Computed values

crystal & space group & case & functional & result \\
\hline
zirconium(IV) oxide & - & slab cut parallel to the (100) plane, with a thickness of about 9 Å & PBE & E$_{vac}$ − E$_{VBM}$ 5.06 eV \\
Al$_4$P$_3$As & P$\bar{4}$m2 & $\mathrm{Se_{P}}$ center (site 2 of 2), +1.5% biaxial strain in the (001) plane, 1/12 doping & BLYP & theoretical widest gap in the density of states around E$_F$ 1.617 eV; theoretical ε(lowest unoccupied) − ε(highest occupied) 0.000 eV \\